Simulation summary

C₆NbTa₅(131) slab in C2/m, outermost layer C6NbTa5, subsurface C6NbTa5 by r2SCAN -> outward relaxation of surface C atoms relative to the slab center 0.06 Å, outward relaxation of surface Ta atoms relative to the slab center -0.13 Å, outward relaxation of surface Nb atoms relative to the slab center -0.13 Å